According to r²SCAN, Sr7LaTa6V2O24 (R32, No. 155) has a magnetic moment per atom of 0.1 Bohr magnetons per atom.